DFT results

Q: What does HSE06 give for HgCrTeO6 [P312]?
A: The calculated minimum vertical gap between the valence and conduction bands is 2.20 eV and the calculated band gap in the presence of spin-orbit coupling is 2.04 eV.

Task: estimate the r2SCAN result for KInAl2Te4 [I422].
Answer: electron effective mass m* 0.48 mₑ

Q: What does r2SCAN give for rhombohedral Y2Fe17?
A: The E_form is 0.00 eV atom⁻¹.

Task: estimate the r2SCAN, for the best-conducting or the mean polarisation result for CrGa2 [C2/c] (wavelength: 633, thickness: 10) (remark: above a zero of ε1 at 0.88 eV that is too damped to count).
Answer: energy ħω_pl of the lowest plasma resonance (highest-conductivity or mean polarisation) 15.12 eV

Task: estimate the r2SCAN+rVV10 result for AgZnInSe3 [C222_1].
Answer: magnetic moment 0.00 μ_B/atom

Q: What does r2SCAN give for Sr4Se3 [R-3m]?
A: The E_form is -1.99 eV atom⁻¹.

Q: What does r2SCAN give for Ni2CrSe4 [C2/m]?
A: The bulk modulus is 73 GPa.

Task: estimate the HSE06 result for zircon-type NbBO4.
Answer: calculated minimum vertical gap between the valence and conduction bands 4.31 eV

Q: What does the Bethe-Salpeter equation (on r2SCAN's bands, from G0W0's gap) give for C-type scandium(III) oxide?
A: The calculated E_opt (lowest bright exciton, QP gap from G0W0) is 6.23 eV.

Q: What does r2SCAN+rVV10 give for Mg4Se3S [Pmm2]?
A: The modulus of rigidity is 18 GPa and the modulus of elasticity in tension is 49 GPa.

Q: What does Boltzmann equation in PET-MAD, on a structure that the potential relaxed and DFT didn't give for Ag2ZnSiS4 [I-42m] (temperature: 300)?
A: The directionally averaged lattice contribution to the thermal conductivity at 300 K (MLFF + BTE) is 0.981 W/(m K), the MLIP-BTE lattice thermal conductivity κ_L in the best-conducting direction at 300 K is 1.09 W/(m K), the Boltzmann-transport lattice thermal conductivity κ_l along the poorest-conducting direction at 300 K from a machine-learned force field is 0.77 W/(m K), the κ_ph anisotropy ratio (max/min, 300 K, MLFF + BTE) is 1.42, the isotopically pure mean κ_L at 300 K (MLIP, BTE) is 0.99 W/(m K) and the MLIP-predicted mean relative line width of the phonon modes at 300 K from the Peierls-Boltzmann equation is 5.38 %.

Q: What does r2SCAN give for Ba6ZrS8 [Fm-3m]?
A: The E_form is -2.30 eV atom⁻¹.

Q: What does r2SCAN+rVV10 give for the (010) surface of NaSi2N3 [Cmc21]?
A: The specific surface energy is 2.05 J/m².

Q: What does r2SCAN+U with independent particles and r2SCAN+U's gap, at long wavelengths give for Sr3V5O12 [Ia-3d] (gap: own, wavelength: 700, thickness: 500)?
A: The static refractive index in the independent-particle approximation is 3.10 and the long-wavelength birefringence in the independent-particle approximation is 0.834.

Task: estimate the perturbation theory (r2SCAN) result for Zn2TeSe [P-4m2].
Answer: clamped-ion permittivity ε_∞ used for AMSET transport calculations 7.2

Task: estimate the r2SCAN result for Y5In3 [P6_3/mcm].
Answer: theoretical density 5.57 g/cm³, ΔE vs. competing phases 19 meV per atom, E_coh 4.02 eV atom⁻¹ and electronic DOS g(E_F) 1.17 per eV per atom